DFT results

r2SCAN+rVV10 run on amorphous-phase TiSi2O6, one H2O molecule, static, min.-energy site, 1 cell, d(center–nearest atom) = 2.46 Å in pristine glass, min. contact d(H···O) = 2.10 Å (remark: a learned potential made the glass; bonds of the glass change) finished: Bader charge of the molecule = 0.05 e, longest bond length in the molecule = 0.974 Å, largest displacement of an atom of the glass = 0.83 Å, strain energy of the glass = 0.45 eV